Simulation summary

the gas-phase dissociation RuF(CO)3 → Ru(CO)3 + F
functional: CCSD(T)//ωB97X-D3(BJ)
remark: not checked against measurements
BDE(0 K): 4.17 eV

the gas-phase dissociation SiMe3(iPr) → SiMe3 + iPr
functional: PBE0-D3(BJ)//ωB97X-D3(BJ)
remark: not checked against measurements
BDE(0 K): 3.40 eV

reaction AsCl2Br(g) → AsClBr(g) + Cl(g)
functional: PBE0-D3(BJ)//ωB97X-D3(BJ)
remark: not checked against measurements
BDE(0 K): 3.13 eV

gas-phase dissociation Si(NMe2)3(OMe) → Si(NMe2)2(OMe) + NMe2
functional: PBE0-D3(BJ)//ωB97X-D3(BJ)
remark: not checked against measurements
BDE(0 K): 4.05 eV

reaction RuCl2Br2(g) → RuCl2Br(g) + Br(g)
functional: CCSD(T)//ωB97X-D3(BJ)
remark: not checked against measurements; some of this molecule's thresholds have a large triples correction
BDE(0 K): 1.93 eV

loss of CO from Ru(CO)3(PF3) to give Ru(CO)2(PF3) in the gas phase
functional: PBE0-D3(BJ)//ωB97X-D3(BJ)
remark: not checked against measurements
BDE(0 K): 1.90 eV

gas-phase dissociation MoMeCl → MoMe + Cl
functional: PBE0-D3(BJ)//ωB97X-D3(BJ)
remark: not checked against measurements
BDE(0 K): 4.00 eV

the gas-phase dissociation BaI2 → BaI + I
functional: PBE0-D3(BJ)//ωB97X-D3(BJ)
remark: not checked against measurements
BDE(0 K): 3.76 eV

gas-phase dissociation MgCp → Mg + Cp
functional: ωB97M-V//ωB97X-D3(BJ)
remark: not checked against measurements
BDE(0 K): 1.71 eV

gas-phase dissociation SiMe2(NHSiMe3) → SiMe2 + NHSiMe3
functional: CCSD(T)//ωB97X-D3(BJ)
remark: not checked against measurements
BDE(0 K): 3.73 eV

reaction SbH2Cl(g) → SbH2(g) + Cl(g)
functional: ωB97M-V//ωB97X-D3(BJ)
remark: not checked against measurements
BDE(0 K): 3.20 eV

reaction FeOBr(g) → FeO(g) + Br(g)
functional: CCSD(T)//ωB97X-D3(BJ)
remark: not checked against measurements; some of this molecule's thresholds have a large triples correction
BDE(0 K): 3.60 eV